Computed values

Formula & Symmetry & System & Functional & Result \\
\hline
cubic TiRuAl$_2$ & F$\bar{4}$3m, no. 216 & - & vdW-DF-C09 & electron effective mass 0.44 m₀ \\
tetragonal TiIrRhAl & I$\bar{4}$m2, no. 119 & on the lattice of TiIrRhGa & HSE06 & calculated band-gap energy 0.00 eV \\